Calculated properties

## Mg3PtGa3Si2 (space group P-62m)
r²SCAN results
states at the Fermi level: 0.17 per eV per atom

## intermetallic MoFe₂Ni (space group #123)
r²SCAN results
states at the Fermi level: 0.62 per eV per atom

## intermetallic YZr₂In (space group #63)
r²SCAN results
states at the Fermi level: 0.75 per eV per atom

## intermetallic SrYPd₄ (space group #216)
r²SCAN results
states at the Fermi level: 0.57 per eV per atom

## chromium nickel arsenide CrNi₅As (space group #123)
r²SCAN results
states at the Fermi level: 0.97 per eV per atom

## Sr2La2MgRuO8 (space group P4/mmm)
r²SCAN results
states at the Fermi level: 0.11 per eV per atom

## Ca2Pd2Ag3 (space group C2/m)
r²SCAN results
states at the Fermi level: 0.32 per eV per atom

## intermetallic BaPtSn₂ (space group #166)
r²SCAN results
states at the Fermi level: 0.35 per eV per atom

## Si (space group Ia-3)
r²SCAN results
states at the Fermi level: 0.037 per eV per atom

## intermetallic ZrNb₅Mo₆ (space group #71)
r²SCAN results
states at the Fermi level: 0.67 per eV per atom

## intermetallic CaLa₃Zn₃ (space group #65)
r²SCAN results
states at the Fermi level: 0.74 per eV per atom

## intermetallic Ba₃Zn (space group #63)
r2SCAN+rVV10 results
states at the Fermi level: 0.77 per eV per atom

## intermetallic Hf₃Pd₄In (space group #123)
r²SCAN results
states at the Fermi level: 0.70 per eV per atom

## intermetallic YRh₂Ir (space group #166)
r²SCAN results
states at the Fermi level: 0.91 per eV per atom

## CaCd2In (space group Cmcm)
r²SCAN results
states at the Fermi level: 0.30 per eV per atom

## Co3Al (space group Fm-3m)
r²SCAN results
states at the Fermi level: 0.68 per eV per atom